Calculated properties

Q: What does HISS give for a (11-20)-oriented GaAl3P2As2 surface in P3m1, No. 156 (thickness t = 9.8 Å)?
A: The calculated lowest direct bandgap is 2.599 eV.

Q: What does optB88-vdW give for a neutral Ca antisite on the Ba site (Ca_{Ba}) in BaCaCuBiO5 in P4mm, No. 99 (36-atom cell, μ_i = μ_i(pure element)) (remark: doubtful: it includes the strain energy of another functional's geometry)?
A: The formation energy E_f is 0.11 eV.